Crystal & Symmetry & System & Theory & Remark & Result \\
\hline
HfSn2S2Se4 & - & neutral S vacancy in a sheet, 27-atom cell & optB88-vdW & doubtful & electron affinity χ 5.4 eV \\
Ti3Ru2 & P4/mmm & - & BEEF-vdW & - & electronic DOS in a window of about ±0.4 eV centered on the Fermi energy 0.624 states/eV per atom \\
La3Ni4Ga2 & C2/m & - & vdW-DF2 & - & electronic DOS in a window of about ±0.2 eV centered on the Fermi energy 0.819 states/eV per atom \\
InSiTe3 & P-31m & In-site Mg, dopant: Mg, 16.7% & r2SCAN+rVV10 & - & calculated maximum bandgap in the neighbourhood of the Fermi energy 0.712 eV; calculated ε(lowest unoccupied) − ε(highest occupied) 0.000 eV \\
V2ReMoS8 & Pmm2 & neutral S vacancy defect (next to 2 Mo and 1 V), cell size N_atoms = 24 & r2SCAN meta-GGA & - & electronic DOS in a window of about ±0.4 eV centered on the Fermi energy 0.234 states/eV per atom; spin polarization near E_F -14.50 %; net spin magnetization integrated over the cell 1.39 μ_B; maximum local spin moment 0.773 μ_B \\
InGa4AlAs6 & P3 & - & DFT (PBEsol) & - & conduction-band effective mass 0.03 m0 \\
SnPb5S3TeSe2 & Cm & - & HSE06 hybrid DFT & - & photon energy at which the absorption coefficient reaches 10 μm⁻¹ 1.689 eV; reflectance at 589 nm 46.65 %; index of refraction n for 589 nm light 5.057; absorption index k at 589 nm 1.108; index of refraction n for 193 nm light 0.941; absorption index k at 193 nm 1.674 \\
NbRh2Pt & P4/mmm & neutral Pt vacancy defect, cell size N_atoms = 32 & optB86b-vdW & - & electronic DOS in a window of about ±0.4 eV centered on the Fermi energy 0.614 states/eV per atom \\
FeCoSn4 & I422 & - & DFT (PBEsol) & - & volume 18 A^3/atom \\
ZrAgZn2 & P4/mmm & Zn-site Al, site fraction 1/16 & r2SCAN+SOC & - & electronic DOS in a window of about ±0.4 eV centered on the Fermi energy 0.510 states/eV per atom \\
ordered In0.375Ga0.625P0.625As0.375 & Pmm2 & neutral P vacancy defect (site 1 of 5), cell size N_atoms = 32 & r2SCAN meta-GGA & - & calculated ε(lowest unoccupied) − ε(highest occupied) 0.000 eV; calculated maximum bandgap in the neighbourhood of the Fermi energy 0.304 eV \\
Na2HSI & P2_1/m & neutral I vacancy defect, cell size N_atoms = 40 & r2SCAN meta-GGA & - & net spin magnetization integrated over the cell 1 μ_B; maximum local spin moment 0.019 μ_B \\
MgAg2SiS4 & I-42m & (100) surface, 11.0 Å slab & HSE06 hybrid DFT & - & mean nearest-neighbor separation 2.230 Å; slab thickness d between the centres of the outermost atoms 11.22 Å; shortest interatomic distance 2.064 Å \\
La2GeI2 & C2/m & - & HSE06+D3 & - & a 7.742 Å; b 4.481 Å; c-axis length 11.28 Å; volumetric mass density 5.268 g/cm^3; mean nearest-neighbor separation 3.163 Å; average nearest-neighbor distance around Ge (CN = 6) 3.078 Å \\
yttrium disulfide (YS2) & P2_1/c & (001) surface, 15.4 Å slab & HSE06 hybrid DFT & - & calculated E_g (direct) 2.099 eV \\
NiCu4Al2 & R3m & - & r2SCAN+rVV10 & - & electronic DOS in a window of about ±0.2 eV centered on the Fermi energy 0.371 states/eV per atom \\
BiInSb2Te6 & - & Te-site As (next to 1 In and 2 Sb) in a sheet, site fraction 1/12 & r2SCAN meta-GGA & doubtful & net spin magnetization integrated over the cell 1 μ_B \\
Pd4Au4Ag & I4/mmm & - & PET-MAD-S 1.6 (machine-learned potential) & - & ΔH_f -0.1 eV per atom \\
In4Al2P5Sb & P1 & - & AM05 & - & calculated maximum bandgap in the neighbourhood of the Fermi energy 0.562 eV; calculated ε(lowest unoccupied) − ε(highest occupied) 0.562 eV \\
CaNiGa4 & Pmma & (001) surface, 6.8 Å slab & DFT (PBEsol) & doubtful & electronic DOS in a window of about ±0.2 eV centered on the Fermi energy 0.661 states/eV per atom \\
D019 WIr3 & - & (0001) surface, 6.6 Å slab & DFT (PBEsol) & - & electronic DOS in a window of about ±0.2 eV centered on the Fermi energy 0.644 states/eV per atom \\
IrSn2Pb2 & Pnc2 & - & rev-vdW-DF2 & doubtful: it includes the strain energy of another functional's geometry & ΔH_f -0.1 eV per atom \\
Ru5NiAl6 & P4/mmm & Ru-site Fe (site 3 of 3), site fraction 1/20 & AM05 & doubtful & net spin magnetization integrated over the cell 2.19 μ_B \\
NbCr4Ga & F-43m & neutral Nb vacancy defect, supercell size: 24 atoms, reference: pure elements & r2SCAN meta-GGA & - & formation energy 4.8 eV \\
chalcopyrite silver indium telluride & - & In-site Bi, site fraction 1/10 & DFT (PBEsol) & - & substitutional energy 1.0 eV \\
HfIr2In & I4/mmm & - & PET-MAD-S 1.6 (machine-learned potential) & - & volume 17 A^3/atom \\
RhCo4 & R-3m & - & DFT (PBEsol) & - & electronic DOS in a window of about ±0.2 eV centered on the Fermi energy 1.265 states/eV per atom; spin polarization near E_F -39.96 %; isotropic shear modulus μ (Hill approximation) 117.8 GPa; Young's modulus (Voigt–Reuss–Hill average) 303.1 GPa; elastic tensor component C11 429.6 GPa; elastic tensor component C12 156.3 GPa \\
YCuS2 & P212121 & (001) surface, 12.4 Å film & DFT-LDA & - & calculated E_g (direct) 1.112 eV \\
Ba2Fe3CuGa10 & Cm & - & DFT (PBEsol) & - & average nearest-neighbor distance around Fe (CN = 7) 2.435 Å; average nearest-neighbor distance around Cu (CN = 7) 2.496 Å \\
HfZr3P4 & P3m1 & - & HSE06 hybrid DFT & - & electronic DOS in a window of about ±0.4 eV centered on the Fermi energy 0.238 states/eV per atom \\
PtNiF2 & R-3m & (11-20) surface, 7.0 Å slab & DFT (PBEsol) & - & surface formation energy 0.8 J/m2 \\
magnesium hexafluorotitanate (MgTiF6) & Fm-3m & Mg-site Au, site fraction 1/8 & r2SCAN0 & - & calculated ε(lowest unoccupied) − ε(highest occupied) 4.306 eV; net spin magnetization integrated over the cell 1 μ_B; maximum local spin moment 0.722 μ_B \\